[r2SCAN+rVV10] Ag2ScSbO5 in P3: ΔHf = -1.7 eV per atom
[r2SCAN+rVV10] CuCdSi3As5 in P1: average volume per atom = 22 Å3/atom